First-principles data

According to optB88-vdW//r2SCAN+rVV10, bis(acetylacetonato)dioxomolybdenum adsorbed on a full inhibitor layer of butanethiol (bound by BuSH → C4H9S* + ½ H2; 5.6 per nm²), less one molecule per cell, on clean TiN(100) (slab cell with a surface area of 1.78 nm²) (remark: not checked against measurements; its electronic state is in doubt; the reference layer relaxed to a lower form) has a non-dissociative adsorption energy (negative if bound) of -0.86 eV.
At the rev-vdW-DF2//r2SCAN+rVV10 level, Mo(CO)6 adsorbed on hydroxylated rutile SnO2(110) (4.7 terminal and 4.7 bridging OH per nm²) (slab cell with a surface area of 1.29 nm²) (remark: not checked against measurements; sensitive to the slab's thickness) shows a non-dissociative adsorption energy (negative if bound) of -0.32 eV.
According to r2SCAN+rVV10, HfCl4 adsorbed on a full inhibitor layer of butylsilane (bound by SiH3(nBu) → SiC4H10* + H2; 6.3 per nm²), less one molecule per cell, on bare Ru(0001) (1.57 nm² cell) (remark: not checked against measurements; the reference layer relaxed to a lower form) has a non-dissociative adsorption energy (negative if bound) of -0.38 eV.
According to r2SCAN+rVV10, GaCl3 adsorbed on a full inhibitor layer of aniline (bound by aniline + OH* → C6H6N* + H2O; 4.2 per nm²), less one molecule per cell, on amorphous HfO2 with 6.7 OH/nm² (slab cell with a surface area of 1.19 nm²) (remark: not checked against measurements; one patch of a glass that a learned potential made) has a non-dissociative adsorption energy (negative if bound) of -1.19 eV.
According to r2SCAN+rVV10, HfCl4 adsorbed on a full inhibitor layer of aniline (bound by aniline → C6H6N* + ½ H2; 3.9 per nm²) on Mo(110), with half a layer of O in threefold hollows (2×1) (1.82 nm² cell) (remark: not checked against measurements) has a non-dissociative adsorption energy (negative if bound) of -0.60 eV.
At the rev-vdW-DF2//r2SCAN+rVV10 level, tris(acetylacetonato)ruthenium adsorbed on clean Pt(111) surface (slab cell with a surface area of 1.67 nm²) (remark: this method missed its lab check on desorption; its electronic state is in doubt; the adsorbed molecule has a nearly broken bond) shows a non-dissociative adsorption energy (negative if bound) of -2.26 eV.
According to HSE06-D3(BJ)//r2SCAN+rVV10, (1,3-cyclohexadiene)(p-cymene)ruthenium adsorbed on hydroxylated monoclinic ZrO2(-111) facet bearing 4.5 bridging OH groups per square nanometer (slab cell with a surface area of 1.33 nm²) (remark: not checked against measurements) has a non-dissociative adsorption energy (negative if bound) of -1.48 eV.
At the HSE06-D3(BJ)//r2SCAN+rVV10 level, H2 adsorbed on amorphous WO3 with 4.1 OH per nm² (a model of tungsten's native oxide), carrying the product of O-H* + RuCp2 → O-Ru(C5H5)* + CpH (1.46 nm² cell) (remark: not checked against measurements; one patch of a glass that a learned potential made; the precursor's own reaction is doubtful) shows a non-dissociative adsorption energy (negative if bound) of -0.10 eV.
At the optB88-vdW//r2SCAN+rVV10 level, tricarbonyl(trimethylenemethane)ruthenium adsorbed on a full inhibitor layer of phenylphosphonic acid (bound by PhPO3H2 + OH* → PC6H6O3* + H2O; 3.4 per nm²) on amorphous SiO2 with 4.1 OH/nm² (slab cell with a surface area of 1.45 nm²) (remark: not checked against measurements; one patch of a glass that a learned potential made; the slab has a lower form) shows a non-dissociative adsorption energy (negative if bound) of -0.74 eV.
At the r2SCAN+rVV10 level, HfCl4 adsorbed on a full inhibitor layer of benzoic acid (bound by PhCOOH → C7H5O2* + ½ H2; 2.0 per nm²), less one molecule per cell, on clean W(110) surface (slab cell with a surface area of 1.48 nm²) (remark: not checked against measurements) shows a non-dissociative adsorption energy (negative if bound) of -3.54 eV.
At the r2SCAN+rVV10 level, tricarbonyl(trimethylenemethane)ruthenium adsorbed on a full inhibitor layer of aniline (bound by aniline → aniline*; 1.3 per nm²) on clean Ir(111) surface (slab cell with a surface area of 1.59 nm²) (remark: not checked against measurements) shows a non-dissociative adsorption energy (negative if bound) of -0.98 eV.
At the r2SCAN+rVV10 level, RuO4 adsorbed on a full inhibitor layer of thiophene (bound by thiophene → C4H3S* + ½ H2; 4.7 per nm²) on clean Cu(111) surface (slab cell with a surface area of 1.48 nm²) (remark: not checked against measurements; it binds more strongly between the inhibitors; the adsorbed precursor is ionized, so this holds only at about one per cell) shows a non-dissociative adsorption energy (negative if bound) of -1.01 eV.